First-principles data

Crystal	Space group	Case	Method	Average nearest-neighbor distance ⟨d_NN⟩ [Å]	Average distance from the Cr site to its 6 nearest neighbors [Å]
CrZrN2	P4/mmm, tetragonal	on the lattice of ZrTiN2	PBE	2.218	2.225